First-principles data

a-InGaZnO$_{4}$, H atom (neighbours In at 1.91 Å (which has 4 O), In at 1.95 Å (5 O); nearest O at 2.53 and 2.54 Å) at an O vacancy holding one H (charge +1; as H on metal; the missing O was bonded to 3 In and 1 Ga; nearest metals In at 1.9 Å, In at 2.1 Å, Ga at 2.4 Å, In at 2.4 Å and Ga at 3.3 Å) | LAK on r2SCAN geometries (remark: such values missed their lab check, which had only other elements; a learned potential made the glass; includes a lasting rearrangement of the glass) | ²H QCC (C_Q): 0.059 MHz | electric field gradient asymmetry parameter: 0.22